Simulation summary

cubic tungsten mononitride (Pm-3m), argon trapped by the tungsten vacancy, Ar with 3 W and 7 N neighbors, host N shifted to off-lattice positions by r2SCAN -> Bader charge on Ar -0.08 e, QTAIM atomic basin volume of Ar 15.4 Å³
GeO2 with an amorphous structure, one Ar atom, at one cell's bottleneck, in a ring of 7 Ge and 7 O atoms, centred 2.11 Å from the nearest atom of the undisturbed glass, closest contact Ar to O 2.73 Å, at the transition state by r²SCAN+rVV10 (remark: a learned potential made the glass) -> Bader charge on Ar -0.01 e, greatest distance moved by any atom of the glass 0.69 Å, E_strain (glass) 0.47 eV